| formula | symmetry | case | method | result |
|---|---|---|---|---|
| IrZr₆Sb₂ | #189 | -2.4% biaxial strain in the (0001) plane | DFT (PBEsol) | density of states within about 0.2 eV of the Fermi energy 0.955 states/eV per atom; energy relative to the unstrained structure 17.88 meV per atom; average of the two in-plane principal stresses (tension taken as positive) -5.439 GPa |
| C₁₀Br₈N₂ | #14 | - | HSE06+D3(BJ) | theoretical band gap Eg 3.37 eV |
| Cs2ScAgCl6 | Fm-3m | - | DD-r2SCANH | theoretical band gap Eg 6.53 eV |
| Mo₃Se₄Te₂ | #156 | at 4 GPa | HSE06+D3 | theoretical Eg^dir 1.329 eV |
| orthorhombic TiCdO₃ | #62 | +0.8% uniaxial strain along [001] | GW (G0W0 from PBE) | threshold energy for strong absorption (10 per micrometer) 3.955 eV; reflectance R at λ = 589 nm 17.79 %; refractive index at a wavelength of 589 nm 2.459; extinction coefficient k at 589 nm 0.000; refractive index at a wavelength of 193 nm 1.897; extinction coefficient k at 193 nm 1.117 |
| VTi₃C₂N₂ | #166 | - | PET-OMAD-S (machine-learned potential) | elastic stiffness c44 198.3 GPa; Poisson's ratio from the Hill-averaged bulk and shear moduli 0.240; polycrystalline longitudinal sound velocity 9.554 km s⁻¹; polycrystalline transverse sound velocity 5.588 km s⁻¹; Debye temperature from elastic wave velocities 878.1 K |
| CuAl3As2Te2 | P-4m2 | - | DFT (r2SCAN) | mean atomic volume 25.0 A^3/atom |
| Ni₄Co₅Rh | #156 | -2.25% biaxial strain in the (0001) plane | DFT (PBEsol) | mean atomic volume 10.5 A^3/atom |